Compound & Case & Method & Remark & O 1s binding energy shift in the initial-state approximation, relative to the O mean in the pristine film [eV] & Initial-state chemical shift of the O 1s XPS binding energy from the same atom's defect-free value [eV] \\
\hline
a-InGaZnO₄ at a low density of 5.24 g/cm³ & O atom (bonded to 2 Ga and 1 Zn; 2.78 Å from the defect) at interstitial H (charge -1; as H on metal; nearest metals Zn at 1.7 Å, Zn at 1.8 Å, Ga at 3.3 Å, In at 3.5 Å and In at 3.6 Å) & r²SCAN & not checked against measurements; a learned potential made the glass; usually not the lowest form at this charge; includes a lasting rearrangement of the glass; without the cell's charged background, about 0.2 eV higher per unit of positive charge; with the core hole its sign may differ & -0.16 & -0.11 \\